Q: What does r2SCAN+rVV10 give for Ca2SnS4 in I-42d, No. 122 (non-spin-polarized)?
A: The volume is 26.6 Å³/atom.

Task: estimate the r2SCAN+U result for Mn2VO4 in Cm, No. 8.
Answer: D_calc 4.76 g/cm3

Q: What does r2SCAN+rVV10 give for HfSe2S in P21/m?
A: The volume is 22.3 Å³/atom.

Task: estimate the r2SCAN+rVV10 result for Ga13Se6 in P-3, No. 147 (non-spin-polarized).
Answer: calculated VBM–CBM gap 0.00 eV

Task: estimate the r2SCAN+U+rVV10 result for CrNbO5 in P21/c.
Answer: D_calc 4.16 g/cm3

Task: estimate the r2SCAN+rVV10 result for TaSe in Pnma, No. 62.
Answer: D_calc 11.86 g/cm3, E_hull (compound itself excluded from the hull) 200 meV per atom, cohesive energy of the solid 6.07 eV atom⁻¹ and DOS at the Fermi level 0.28 per eV per atom

Task: estimate the DFT-r2SCAN result for Ta2OsC in P6_3/mmc, No. 194.
Answer: D_calc 16.97 g/cm3, E_hull (compound itself excluded from the hull) 108 meV per atom, cohesive energy of the solid 8.35 eV atom⁻¹ and DOS at the Fermi level 0.57 per eV per atom

Task: estimate the r2SCAN+U+rVV10 fit to orders result for Mn(O2)(SO4)·7H2O in P-1 (transition: Néel).
Answer: mean-field Néel temperature T_N from energy mapping 218 K, θCW (fit to energies of magnetic configurations) -220 K, magnon bandwidth W from a fit to the energies of magnetic configurations 37 meV and magnon velocity vm by energy-mapping analysis 20.6 km/s

Q: What does DFT-r2SCAN give for the (102) surface plane of B2S in I4_1/amd, No. 141?
A: The γ_surf is 1.56 J m-2.

Task: estimate the r2SCAN+DMFT at 600 K with a fixed double counting, paramagnetic result for Mn2Ni2SiAs in R3m, No. 160 (double counting: fixed, kelvin: 600).
Answer: gap in the paramagnetic DMFT spectral function 0.0 eV, largest long-lived local moment of the paramagnet along a single axis from dynamical mean-field theory 3.35 μB and largest equal-time local moment along one axis in DMFT 3.57 μB

Q: What does DFT-r2SCAN give for CsTe3I in P2/c?
A: The formation energy from the elements is -0.65 eV atom⁻¹.

Task: estimate the DFT-r2SCAN result for Ru3O4 in P2_1/c, No. 14.
Answer: volume 10.9 Å³/atom